Calculated properties

Formula  Theory  Remark  Log10 of the forward rate constant in s⁻¹ (200 °C)  Log10 of the forward rate constant in s⁻¹ (300 °C)  Log10 of the forward rate constant in s⁻¹ (400 °C)  Log10 of the backward rate constant in s⁻¹ (300 °C, per site at unit coverages)  Log10 of the reaction probability per collision from the gas (300 °C)
MoO$_{2}$Cl$_{2}$* → MoO$_{2}$Cl* + Cl* on Mo(321)  harmonic transition-state theory on optB88-vdW//rev-vdW-DF2  the same calculation in rev-vdW-DF2 missed its lab check on barriers; it probably has a faster way to split; no saddle, as the path falls straight to the products  10.9  11.3  11.5  5.0  0.0
reaction Sc(N(CH3)2)3* → Sc(N(CH3)2)2* + N(CH3)2* on Al/Sc-terminated Al3Sc(111)  harmonic transition-state theory on r2SCAN+rVV10//rev-vdW-DF2  the same calculation in rev-vdW-DF2 missed its lab check on barriers  6.0  7.3  8.3  8.3  0.0